DFT results

Within r2SCAN on r2SCAN+rVV10 geometries, intact adsorbed SiMe3Cl on clean Mo(110) (adsorption density 0.89 nm⁻²) (remark: at best metastable, as a reacted form is lower) is found to have a work function after adsorption of 3.50 eV.